At the PET-OMAD-S (machine-learned potential) level, a neutral N vacancy (site 3 of 7) in HfZr5NbN7 in R3m (42-atom cell, from the pure elements) shows an energy of formation of 2.1 eV.
According to r²SCAN-L, a neutral Mg monovacancy (next to 6 Mg, 2 Y and 4 Zn) in Mg<sub>7</sub>YZn<sub>5</sub> intermetallic in No. 8 (26-atom cell, μ<sub>i</sub> = μ<sub>i</sub>(pure element)) (remark: doubtful: it includes the strain energy of another functional's geometry) has an energy of formation of 0.8 eV.
According to hybrid DFT (HSE06), a neutral Al monovacancy in NbRuNiAl intermetallic in No. 119 (32-atom cell, μ<sub>i</sub> = μ<sub>i</sub>(pure element)) (remark: doubtful: it includes the strain energy of another functional's geometry) has an energy of formation of 3.5 eV.
At the BEEF-vdW level, a neutral Zr monovacancy in Zr<sub>2</sub>V<sub>3</sub>W intermetallic in No. 166 (24-atom cell, μ<sub>i</sub> = μ<sub>i</sub>(pure element)) (remark: doubtful: it includes the strain energy of another functional's geometry) shows an energy of formation of 4.8 eV.
According to DFT (r2SCAN), a neutral Ge monovacancy (5-fold site) in La<sub>2</sub>Au<sub>4</sub>AgGe<sub>3</sub> (lanthanum gold silver germanide) in No. 115 (30-atom cell, μ<sub>i</sub> = μ<sub>i</sub>(pure element)) has an energy of formation of 0.6 eV.
According to DFT (r2SCAN), a neutral Ca interstitial in Ca2Au4InAl3 in P-4m2 (30-atom cell, from the pure elements) (remark: doubtful) has an energy of formation of 2.1 eV.
According to DFT (r2SCAN), a neutral Zn antisite on the La site (14-fold site) in ordered Mg<sub>0.75</sub>Zn<sub>0.25</sub>La in No. 123 (32-atom cell, μ<sub>i</sub> = μ<sub>i</sub>(pure element)) has an energy of formation of 0.9 eV.
According to r²SCAN+SOC, a neutral W antisite on the Ta site in TaW<sub>2</sub>Mo<sub>5</sub> intermetallic in No. 139 (32-atom cell, μ<sub>i</sub> = μ<sub>i</sub>(pure element)) has an energy of formation of 0.6 eV.
At the hybrid DFT (HSE06) level, a neutral O monovacancy (site 4 of 6) in ScZn<sub>3</sub>InO<sub>6</sub> (scandium zinc indium oxide) in No. 160 (33-atom cell, μ<sub>i</sub> = μ<sub>i</sub>(pure element)) (remark: doubtful: it includes the strain energy of another functional's geometry) shows an energy of formation of 6.1 eV.
According to hybrid DFT (HSE06), a neutral Sn monovacancy in Mg<sub>3</sub>Ag<sub>3</sub>Sn intermetallic in No. 176 (28-atom cell, μ<sub>i</sub> = μ<sub>i</sub>(pure element)) (remark: doubtful: it includes the strain energy of another functional's geometry) has an energy of formation of 1.2 eV.
At the PET-OMAD-S (machine-learned potential) level, a neutral Te monovacancy (site 4 of 7) in ordered ZnS<sub>0.125</sub>Te<sub>0.875</sub> in No. 160 (48-atom cell, μ<sub>i</sub> = μ<sub>i</sub>(pure element)) (remark: doubtful: the cells may differ in a second way, such as a distortion that only some of them made, so their differences needn't come from the stated change) shows an energy of formation of 3.0 eV.
According to PET-OMat-S (machine-learned potential), a neutral In antisite on the Pd site in PtPd<sub>4</sub>InGe (platinum palladium indium germanide) in No. 123 (28-atom cell, μ<sub>i</sub> = μ<sub>i</sub>(pure element)) has an energy of formation of 0.6 eV.